Relaxed structures from a DFT study of As on P's site at the P core of the 90° Shockley partial in InP (F-43m)

They can include metastable forms and reference structures, such as a clean host or a free molecule. Learned potentials proposed many of the starting structures, and made any amorphous part.

The defect in the dipole's cell (AsIn288P287, charge +2, net moment 2 μB), relaxed in r2SCAN:
576
Lattice="20.4103 -20.5032 0.021 22.9027 20.5032 -0.0398 0 0 16.707" pbc="T T T"
P 11.419 -10.677 0.02
In 21.091 -9.821 0.004
P 21.138 -7.262 0.006
P 28.304 -7.259 0.005
In 8.951 -6.397 0.014
In 23.547 -6.398 0.004
In 30.704 -6.426 0.026
P 30.784 -3.861 0.012
P 37.701 -3.934 0.002
P 8.86 -3.834 0.011
P 23.692 -3.838 0
In 18.926 -2.988 0.002
In 26.099 -2.958 -0.007
P 3.575 -0.444 0.022
P 19.32 -0.449 0.003
In 8.175 0.441 0.038
P 36.899 2.933 -0.003
P 22.057 2.986 -0.006
P 15.005 3.106 -0.009
In 17.385 3.908 0
In 24.477 3.862 -0.01
P 17.442 6.447 0.009
P 24.593 6.417 -0.004
P 31.876 6.37 0.046
In 34.308 7.24 -0.008
In 19.836 7.284 -0.002
In 27.014 7.26 0.001
P 12.652 9.806 -0.01
P 19.843 9.833 0.006
P 27.05 9.822 -0.006
In 15.049 10.636 0.036
In 22.239 10.692 -0.009
In 29.469 10.672 0.005
P 29.439 13.238 -0.018
P 22.186 13.25 -0.016
In 17.398 14.024 -0.001
In 24.589 14.099 -0.024
In 19.645 17.491 -0.033
P 15.01 13.18 0.091
In 14.551 0.598 0.202
In 31.829 3.796 0.159
In 33.19 -3.097 0.297
P 33.941 -0.629 0.918
In 12.047 0.634 1.433
P 36.017 -0.636 1.746
P 12.747 -3.718 1.946
In 12.672 -6.309 2.038
P 30.048 -0.497 2.008
In 25.374 0.445 1.994
In 40.867 0.447 2.031
P 11.436 3.064 2.008
In 6.754 3.903 2.031
In 13.8 3.97 2.046
In 9.064 7.304 2.037
In 23.231 17.509 2.045
P 22.871 20.059 2.029
P 17.641 -17.508 2.088
In 20.046 -16.646 2.089
P 19.919 -14.094 2.09
P 27.09 -14.06 2.075
In 15.032 -13.27 2.095
In 22.32 -13.236 2.088
P 15.037 -10.689 2.092
P 22.289 -10.682 2.088
P 29.45 -10.665 2.082
In 31.862 -9.888 2.092
In 10.216 -9.782 2.114
In 17.464 -9.827 2.095
In 24.686 -9.818 2.09
P 31.847 -7.354 2.096
P 17.517 -7.259 2.1
P 24.722 -7.265 2.089
P 10.234 -7.192 2.099
In 19.944 -6.407 2.095
In 27.12 -6.416 2.088
P 27.226 -3.859 2.079
P 5.22 -3.83 2.099
P 20.094 -3.845 2.1
In 36.521 -3.148 2.106
In 7.642 -2.96 2.131
In 22.521 -2.97 2.084
In 29.623 -3.037 2.096
In 15.279 -2.944 2.066
P 15.851 -0.444 2.147
P 22.927 -0.429 2.061
In 4.762 0.435 2.112
In 18.243 0.428 2.126
P 4.401 2.978 2.069
P 18.494 2.98 2.091
P 25.691 2.991 2.068
In 35.546 3.716 2.076
In 28.144 3.823 2.081
In 20.893 3.853 2.089
P 35.51 6.313 2.067
P 21 6.408 2.089
P 28.237 6.39 2.084
P 13.846 6.494 2.086
In 30.669 7.241 2.137
In 16.256 7.276 2.097
In 23.401 7.277 2.086
P 16.25 9.816 2.119
P 23.434 9.836 2.083
P 30.702 9.821 2.097
In 18.642 10.665 2.096
In 25.844 10.69 2.081
P 18.591 13.216 2.097
P 25.809 13.253 2.069
In 20.976 14.086 2.076
In 28.224 14.108 2.072
P 20.846 16.643 2.057
In 34.23 -6.541 2.228
P 7.224 -0.41 2.219
P 33.033 2.882 2.263
P 34.173 -4.006 2.419
In 32.351 0.415 2.653
P 12.18 -0.402 3.853
P 39.581 -0.437 4.049
In 28.823 0.427 4.04
In 37.095 0.424 3.99
In 11.605 -2.909 4.095
P 26.434 -0.438 4.133
In 1.141 0.435 4.145
P 14.906 2.983 4.124
P 36.857 2.967 4.144
P 7.919 3.127 4.147
In 39.295 3.837 4.126
In 10.306 3.977 4.1
P 10.264 6.503 4.125
P 24.443 16.644 4.138
In 19.645 17.526 4.132
P 21.238 -17.519 4.178
In 23.627 -16.649 4.178
P 16.28 -14.106 4.177
P 23.51 -14.101 4.178
In 18.699 -13.247 4.176
In 25.898 -13.239 4.174
P 11.422 -10.69 4.193
P 18.679 -10.688 4.177
P 25.857 -10.693 4.177
In 28.25 -9.857 4.173
In 13.834 -9.779 4.172
In 21.091 -9.831 4.177
P 21.14 -7.272 4.178
P 28.249 -7.321 4.178
P 13.862 -7.19 4.153
In 30.662 -6.586 4.19
In 16.314 -6.374 4.186
In 23.545 -6.403 4.176
In 9.025 -6.28 4.19
P 30.641 -4.065 4.168
P 37.712 -3.904 4.208
P 16.429 -3.808 4.196
P 23.684 -3.847 4.171
P 9.054 -3.667 4.188
In 3.941 -3.005 4.178
In 18.899 -2.972 4.184
In 26.089 -2.984 4.165
P 3.552 -0.457 4.16
P 19.338 -0.437 4.242
In 14.639 0.425 4.204
In 21.776 0.435 4.181
P 29.349 2.946 4.185
P 22.074 2.984 4.17
In 17.31 3.836 4.169
In 24.492 3.855 4.16
P 31.876 6.347 4.243
P 17.404 6.391 4.185
P 24.609 6.417 4.167
In 34.308 7.225 4.162
In 12.665 7.309 4.174
In 19.804 7.25 4.176
In 27.028 7.275 4.168
P 12.646 9.841 4.179
P 19.828 9.805 4.18
P 27.075 9.845 4.165
In 15.058 10.621 4.216
In 22.224 10.675 4.171
In 29.495 10.719 4.176
P 22.176 13.233 4.164
P 29.502 13.303 4.156
In 17.4 14.045 4.191
In 24.577 14.087 4.155
In 8.265 0.62 4.318
In 31.846 3.767 4.34
P 15.032 13.157 4.27
In 32.928 -3.123 4.493
P 32.25 -0.635 5.131
In 10.966 0.632 5.803
P 30.17 -0.63 5.951
P 36.129 -0.502 6.135
In 40.825 0.434 6.143
In 29.583 -3.124 6.242
P 4.4 2.988 6.244
P 11.428 3.09 6.195
In 13.848 3.882 6.236
In 28.12 3.851 6.245
P 13.836 6.429 6.247
In 9.068 7.301 6.224
P 25.804 13.241 6.241
In 20.975 14.092 6.248
In 28.217 14.094 6.238
P 20.839 16.652 6.225
In 23.226 17.518 6.223
P 22.86 20.069 6.184
P 17.609 -17.518 6.259
In 20.023 -16.658 6.263
P 19.906 -14.103 6.268
P 27.091 -14.058 6.272
In 15.073 -13.226 6.267
In 22.311 -13.246 6.268
P 15.053 -10.657 6.257
P 22.279 -10.691 6.269
P 29.453 -10.664 6.263
In 31.858 -9.863 6.292
In 10.216 -9.787 6.28
In 17.48 -9.818 6.265
In 24.677 -9.827 6.264
P 17.529 -7.257 6.26
P 24.708 -7.276 6.267
P 31.847 -7.328 6.302
P 10.232 -7.196 6.276
In 19.954 -6.406 6.265
In 27.108 -6.444 6.269
In 12.669 -6.317 6.262
P 27.189 -3.893 6.265
P 5.21 -3.849 6.257
P 20.101 -3.85 6.262
P 12.735 -3.723 6.262
In 7.629 -2.973 6.255
In 22.526 -2.978 6.262
In 36.511 -3.049 6.277
In 15.245 -2.921 6.301
P 7.063 -0.453 6.294
P 22.932 -0.438 6.27
In 4.662 0.44 6.253
In 18.092 0.433 6.307
In 25.343 0.459 6.251
P 18.472 2.975 6.26
P 25.678 3.002 6.257
In 20.882 3.84 6.252
In 35.643 3.839 6.275
In 6.761 3.905 6.265
P 20.995 6.399 6.261
P 28.227 6.411 6.262
P 35.559 6.399 6.251
In 16.237 7.255 6.276
In 23.4 7.266 6.253
In 30.659 7.258 6.306
P 16.244 9.799 6.302
P 23.432 9.826 6.256
P 30.699 9.832 6.269
In 18.639 10.65 6.268
In 25.843 10.678 6.252
P 18.597 13.2 6.269
In 34.24 -6.524 6.371
P 15.613 -0.376 6.409
P 33.222 2.937 6.429
P 34.194 -3.982 6.488
In 33.847 0.462 6.822
P 10.535 -0.472 8.069
In 29.121 0.435 8.193
In 37.366 0.402 8.168
P 21.235 -17.522 8.348
In 28.278 -9.809 8.35
P 13.891 -7.229 8.331
P 16.476 -3.843 8.348
In 11.282 -2.952 8.264
In 26.098 -2.958 8.346
P 39.755 -0.455 8.276
P 26.631 -0.431 8.263
In 1.131 0.429 8.333
In 21.738 0.439 8.336
P 36.883 2.934 8.344
P 7.942 2.997 8.326
P 22.055 2.985 8.346
P 29.384 2.976 8.31
P 15.004 3.106 8.346
In 10.286 3.946 8.299
In 24.474 3.863 8.34
In 39.296 3.852 8.321
P 24.592 6.417 8.348
P 10.257 6.475 8.307
In 34.306 7.241 8.343
In 12.664 7.272 8.334
P 12.652 9.806 8.343
P 27.05 9.823 8.346
In 22.239 10.693 8.345
P 29.439 13.24 8.335
P 22.186 13.251 8.338
In 24.589 14.1 8.33
P 24.461 16.659 8.31
In 19.643 17.493 8.321
In 23.624 -16.652 8.354
P 16.283 -14.093 8.359
P 23.518 -14.098 8.354
In 18.701 -13.238 8.359
In 25.898 -13.2 8.35
P 11.419 -10.677 8.374
P 18.676 -10.678 8.358
P 25.878 -10.654 8.353
In 13.842 -9.805 8.353
In 21.09 -9.822 8.357
P 21.137 -7.263 8.359
P 28.304 -7.258 8.358
In 8.952 -6.397 8.367
In 16.333 -6.401 8.352
In 23.546 -6.398 8.357
In 30.705 -6.425 8.38
P 30.784 -3.86 8.365
P 37.698 -3.928 8.354
P 8.86 -3.833 8.365
P 23.692 -3.838 8.353
In 3.967 -2.992 8.352
In 18.925 -2.988 8.355
P 3.575 -0.443 8.375
P 19.32 -0.449 8.356
In 8.175 0.441 8.393
In 17.384 3.907 8.354
P 17.441 6.446 8.363
P 31.881 6.356 8.389
In 19.835 7.284 8.352
In 27.013 7.261 8.351
P 19.843 9.833 8.359
In 15.049 10.636 8.389
In 29.468 10.675 8.356
P 15.01 13.181 8.444
In 17.397 14.028 8.351
In 31.863 3.775 8.456
In 33.188 -3.085 8.645
In 14.551 0.598 8.556
P 33.939 -0.615 9.258
In 12.047 0.635 9.788
P 36.012 -0.63 10.096
P 12.747 -3.718 10.3
In 25.373 0.445 10.346
P 17.641 -17.508 10.433
In 20.046 -16.646 10.439
P 19.919 -14.094 10.442
P 27.09 -14.06 10.428
In 15.032 -13.27 10.45
In 22.32 -13.236 10.441
P 15.037 -10.689 10.446
P 22.288 -10.682 10.441
P 29.45 -10.666 10.436
In 31.862 -9.888 10.446
In 17.464 -9.827 10.448
In 24.686 -9.818 10.443
P 31.847 -7.354 10.449
P 24.721 -7.265 10.442
In 19.944 -6.407 10.448
In 27.12 -6.416 10.441
In 12.671 -6.309 10.391
P 27.225 -3.86 10.432
In 22.52 -2.97 10.437
In 29.622 -3.038 10.449
In 15.279 -2.944 10.42
P 30.049 -0.498 10.359
P 22.927 -0.429 10.414
In 40.866 0.447 10.383
P 4.4 2.978 10.422
P 18.495 2.98 10.444
P 25.69 2.991 10.414
P 11.435 3.064 10.362
In 35.545 3.717 10.431
In 28.143 3.823 10.417
In 6.754 3.903 10.384
In 20.894 3.853 10.442
In 13.8 3.97 10.401
P 35.51 6.314 10.419
P 21 6.408 10.443
P 28.237 6.391 10.432
P 13.846 6.494 10.44
In 9.065 7.304 10.391
In 23.402 7.277 10.439
P 23.434 9.836 10.436
P 30.703 9.821 10.444
In 18.642 10.666 10.449
In 25.844 10.69 10.434
P 18.591 13.216 10.448
P 25.81 13.253 10.423
In 20.976 14.086 10.429
In 28.224 14.108 10.426
P 20.846 16.643 10.409
In 23.231 17.509 10.398
P 22.87 20.059 10.382
In 10.216 -9.781 10.466
P 17.517 -7.259 10.454
P 10.234 -7.191 10.453
P 5.22 -3.831 10.452
P 20.094 -3.845 10.453
In 36.518 -3.143 10.457
In 7.642 -2.961 10.485
P 15.853 -0.445 10.5
In 4.761 0.435 10.465
In 18.244 0.428 10.479
In 30.669 7.241 10.476
In 16.256 7.276 10.451
P 16.25 9.816 10.473
In 34.229 -6.537 10.579
P 7.223 -0.41 10.573
P 33.031 2.882 10.587
P 34.169 -4.001 10.766
In 32.353 0.415 11.005
P 12.184 -0.402 12.208
In 37.096 0.424 12.342
In 11.605 -2.909 12.449
P 39.582 -0.438 12.402
In 28.822 0.424 12.39
P 21.237 -17.519 12.529
In 23.626 -16.649 12.53
P 16.283 -14.104 12.531
P 23.509 -14.101 12.531
In 18.701 -13.246 12.53
In 25.897 -13.24 12.527
P 11.422 -10.688 12.546
P 18.68 -10.686 12.531
P 25.855 -10.694 12.53
In 28.248 -9.859 12.527
In 13.834 -9.776 12.525
In 21.092 -9.83 12.531
P 21.14 -7.272 12.531
P 28.247 -7.323 12.532
P 13.862 -7.188 12.507
In 30.66 -6.591 12.544
In 16.314 -6.374 12.539
In 23.545 -6.403 12.529
In 9.025 -6.28 12.543
P 30.637 -4.071 12.522
P 16.429 -3.808 12.549
P 23.683 -3.847 12.524
P 9.053 -3.667 12.542
In 3.941 -3.005 12.531
In 18.899 -2.971 12.537
In 26.089 -2.984 12.518
P 3.551 -0.457 12.514
P 26.433 -0.438 12.486
In 1.14 0.435 12.498
In 21.777 0.435 12.534
P 29.328 2.948 12.528
P 14.908 2.983 12.478
P 22.077 2.985 12.523
P 36.873 2.969 12.489
P 7.918 3.127 12.5
In 17.311 3.836 12.523
In 39.307 3.839 12.474
In 24.496 3.855 12.51
In 10.305 3.976 12.454
P 17.405 6.392 12.539
P 24.61 6.416 12.519
P 10.264 6.503 12.479
In 34.311 7.226 12.514
In 12.664 7.309 12.527
In 19.804 7.25 12.53
In 27.03 7.274 12.518
P 12.645 9.841 12.532
P 19.829 9.805 12.533
P 27.076 9.844 12.517
In 22.224 10.675 12.525
In 29.497 10.716 12.527
P 22.176 13.233 12.517
P 29.503 13.3 12.509
In 17.4 14.043 12.542
In 24.577 14.086 12.509
P 24.443 16.644 12.492
In 19.645 17.525 12.485
P 37.713 -3.906 12.555
P 19.34 -0.437 12.595
In 14.643 0.425 12.558
In 31.806 3.792 12.631
P 31.872 6.365 12.587
In 15.057 10.623 12.569
P 15.031 13.159 12.622
In 8.264 0.62 12.671
In 32.924 -3.131 12.843
P 32.251 -0.647 13.478
In 10.963 0.633 14.154
P 30.173 -0.631 14.302
P 36.147 -0.516 14.489
In 40.826 0.434 14.496
P 11.428 3.09 14.548
P 22.861 20.069 14.538
P 17.612 -17.517 14.612
In 20.026 -16.658 14.616
P 19.907 -14.103 14.622
P 27.091 -14.058 14.625
In 15.081 -13.215 14.62
In 22.311 -13.246 14.622
P 22.28 -10.69 14.623
P 29.452 -10.665 14.617
P 15.058 -10.649 14.611
In 31.858 -9.864 14.646
In 10.217 -9.786 14.634
In 17.484 -9.813 14.618
In 24.677 -9.827 14.618
P 17.531 -7.253 14.614
P 24.708 -7.275 14.621
P 10.232 -7.195 14.63
In 19.956 -6.404 14.619
In 27.108 -6.444 14.623
In 12.669 -6.316 14.616
P 5.209 -3.85 14.611
P 27.189 -3.892 14.619
P 20.102 -3.848 14.615
P 12.736 -3.722 14.616
In 29.583 -3.124 14.595
In 36.518 -3.06 14.63
In 7.628 -2.973 14.609
In 22.527 -2.977 14.616
P 7.061 -0.453 14.648
P 22.932 -0.437 14.624
In 4.66 0.44 14.607
In 25.344 0.459 14.604
P 4.398 2.988 14.598
P 18.475 2.975 14.613
P 25.677 3.002 14.61
In 20.885 3.84 14.606
In 6.759 3.905 14.619
In 13.848 3.883 14.59
In 28.117 3.854 14.6
In 35.695 3.856 14.626
P 13.836 6.429 14.6
P 20.997 6.399 14.615
P 28.226 6.413 14.616
P 35.57 6.412 14.605
In 9.068 7.3 14.578
In 16.237 7.256 14.629
In 23.402 7.265 14.606
P 23.433 9.826 14.61
P 30.699 9.833 14.622
In 18.639 10.649 14.621
In 25.844 10.677 14.605
P 18.597 13.199 14.621
P 25.805 13.24 14.595
In 20.975 14.092 14.601
In 28.218 14.091 14.592
P 20.84 16.651 14.577
In 23.226 17.518 14.576
P 31.847 -7.329 14.656
In 34.24 -6.524 14.725
In 15.245 -2.921 14.655
In 18.094 0.434 14.661
In 30.657 7.258 14.661
P 16.244 9.8 14.655
P 34.195 -3.982 14.841
P 15.616 -0.376 14.763
As 33.21 2.942 14.777
In 33.86 0.409 15.184
P 10.535 -0.472 16.42
In 29.123 0.436 16.547
In 37.37 0.4 16.525
In 11.281 -2.952 16.617
P 39.759 -0.456 16.631
P 26.632 -0.43 16.618
P 21.234 -17.522 16.704
In 23.623 -16.652 16.708
P 16.286 -14.091 16.713
P 23.518 -14.098 16.708
In 18.703 -13.237 16.713
In 25.898 -13.2 16.704
P 18.678 -10.676 16.712
P 25.878 -10.654 16.707
In 13.842 -9.804 16.707
In 28.277 -9.809 16.703
P 13.891 -7.228 16.685
In 16.334 -6.4 16.706
P 16.476 -3.842 16.702
In 3.967 -2.992 16.705
In 1.131 0.429 16.687
In 21.738 0.439 16.69
P 7.941 2.998 16.679
P 29.367 2.978 16.674
In 10.286 3.945 16.652
In 39.307 3.853 16.679
P 10.257 6.475 16.661
In 12.664 7.272 16.687
P 24.461 16.659 16.664
